| compound | space group | system | method | remark | isotropic hyperfine coupling constant of ¹⁷⁷Hf [MHz] | ¹⁷⁷Hf anisotropic hyperfine parameter b (A∥ = a + 2b) [MHz] |
|---|---|---|---|---|---|---|
| monoclinic hafnium(IV) oxide | P2_1/c | N–Nb complex (N_i–Nb_Hf), charge -1, spin 1/2, about C1 symmetry, nucleus: Hf with 7 O at 2.03 to 2.86 Å and 1 N at 2.18 Å, 3.53 Å from the atom with the most spin | r2SCAN on HSE06 geometries | hardly checked against measurements for such a metal; this charge is never the stable one; the isotropic part lacks core polarization | 28.6 | 0.61 |